Computed values

At the r2SCAN+rVV10 level, Fe4TeSe3 (#38) (at 300 K) shows a median speed of the phonons responsible for heat conduction along the hardest heat-flow direction of 1.2 km/s and a median lifetime of the phonons responsible for heat conduction along the hardest heat-flow direction of 62 ps.

According to r2SCAN+rVV10, Cu3(TeO3)2Br2 (#12) (at 300 K) has a median speed of the phonons responsible for heat conduction along the hardest heat-flow direction of 1.3 km/s and a median lifetime of the phonons responsible for heat conduction along the hardest heat-flow direction of 16 ps.

At the r2SCAN+rVV10 level, 2H-WS2 (P63/mmc) (at 300 K) shows a median speed of the phonons responsible for heat conduction along the hardest heat-flow direction of 1.4 km/s and a median lifetime of the phonons responsible for heat conduction along the hardest heat-flow direction of 140 ps.

According to r2SCAN, Th2N2Se (P-3m1) (at 300 K) has a median phonon group velocity (heat-carrying modes, κ_max direction) of 1.6 km/s and a κ-weighted median phonon lifetime for transport along the most conductive direction of 28 ps.

At the r2SCAN+rVV10 level, InGeTe3 (#148) (at 300 K) shows a median speed of the phonons responsible for heat conduction along the hardest heat-flow direction of 1.1 km/s and a median lifetime of the phonons responsible for heat conduction along the hardest heat-flow direction of 51 ps.

At the r2SCAN+rVV10 level, Al2Te2Se (#44) (at 600 K) shows a median phonon group velocity (heat-carrying modes, κ_max direction) of 1.5 km/s and a κ-weighted median phonon lifetime for transport along the most conductive direction of 11 ps.

At the r2SCAN level, Tb3NS3 (#62) (at 600 K) shows a median phonon group velocity (heat-carrying modes, κ_max direction) of 1.5 km/s and a κ-weighted median phonon lifetime for transport along the most conductive direction of 3.4 ps.

According to r2SCAN+rVV10, beta-hafnium nitride iodide (at 600 K) has a median phonon group velocity (heat-carrying modes, κ_max direction) of 2.0 km/s and a κ-weighted median phonon lifetime for transport along the most conductive direction of 9.1 ps.

At the r2SCAN level, SrMn2P2 (#139) (at 300 K) shows a median speed of the phonons responsible for heat conduction along the hardest heat-flow direction of 1.9 km/s and a median lifetime of the phonons responsible for heat conduction along the hardest heat-flow direction of 11 ps.

According to r2SCAN+rVV10, cadmium diarsenide (#98) (at 300 K) has a median phonon group velocity (heat-carrying modes, κ_max direction) of 1.7 km/s and a κ-weighted median phonon lifetime for transport along the most conductive direction of 17 ps.

According to r2SCAN, EuBi2O4I (#123) (at 600 K) has a median speed of the phonons responsible for heat conduction along the hardest heat-flow direction of 1.5 km/s and a median lifetime of the phonons responsible for heat conduction along the hardest heat-flow direction of 18 ps.

According to r2SCAN+rVV10, CsCuO (#63) (at 300 K) has a median speed of the phonons responsible for heat conduction along the hardest heat-flow direction of 1.1 km/s and a median lifetime of the phonons responsible for heat conduction along the hardest heat-flow direction of 14 ps.

According to r2SCAN, AgV2O6 (#2) (at 300 K) has a median speed of the phonons responsible for heat conduction along the hardest heat-flow direction of 1.5 km/s and a median lifetime of the phonons responsible for heat conduction along the hardest heat-flow direction of 3.6 ps.

At the r2SCAN+rVV10 level, KAlTe2 (#140) (at 600 K) shows a median speed of the phonons responsible for heat conduction along the hardest heat-flow direction of 1.2 km/s and a median lifetime of the phonons responsible for heat conduction along the hardest heat-flow direction of 5.8 ps.

At the r2SCAN level, LaCuHf2N4 (#63) (at 300 K) shows a median speed of the phonons responsible for heat conduction along the hardest heat-flow direction of 2.2 km/s and a median lifetime of the phonons responsible for heat conduction along the hardest heat-flow direction of 15 ps.

According to r2SCAN, Sm2(CN2)3 (#12) (at 300 K) has a median phonon group velocity (heat-carrying modes, κ_max direction) of 2.7 km/s and a κ-weighted median phonon lifetime for transport along the most conductive direction of 10 ps.

According to r2SCAN+rVV10, magnesium selenide (#176) (at 300 K) has a median speed of the phonons responsible for heat conduction along the hardest heat-flow direction of 1.3 km/s and a median lifetime of the phonons responsible for heat conduction along the hardest heat-flow direction of 43 ps.

At the r2SCAN+rVV10 level, Pt2IrO6 (#12) (at 300 K) shows a median speed of the phonons responsible for heat conduction along the hardest heat-flow direction of 1.0 km/s and a median lifetime of the phonons responsible for heat conduction along the hardest heat-flow direction of 68 ps.

According to r2SCAN, cupric molybdate (#2) (at 600 K) has a median phonon group velocity (heat-carrying modes, κ_max direction) of 2.6 km/s and a κ-weighted median phonon lifetime for transport along the most conductive direction of 3.1 ps.

At the r2SCAN+U level, FeAu3O6 (C2/m) (at 600 K) shows a median speed of the phonons responsible for heat conduction along the hardest heat-flow direction of 1.3 km/s and a median lifetime of the phonons responsible for heat conduction along the hardest heat-flow direction of 7.4 ps.

At the r2SCAN level, CaN (#12) (at 300 K) shows a median phonon group velocity (heat-carrying modes, κ_max direction) of 2.8 km/s and a κ-weighted median phonon lifetime for transport along the most conductive direction of 3.7 ps.

According to r2SCAN, NaScS2 (#166) (at 300 K) has a median speed of the phonons responsible for heat conduction along the hardest heat-flow direction of 1.9 km/s and a median lifetime of the phonons responsible for heat conduction along the hardest heat-flow direction of 5.6 ps.

According to r2SCAN, CaFe2O4-type BaHo2O4 (at 600 K) has a median phonon group velocity (heat-carrying modes, κ_max direction) of 2.0 km/s and a κ-weighted median phonon lifetime for transport along the most conductive direction of 3.2 ps.

According to r2SCAN, fluoborite (Mg3(BO3)F3) (at 300 K) has a median phonon group velocity (heat-carrying modes, κ_max direction) of 3.0 km/s and a κ-weighted median phonon lifetime for transport along the most conductive direction of 5.5 ps.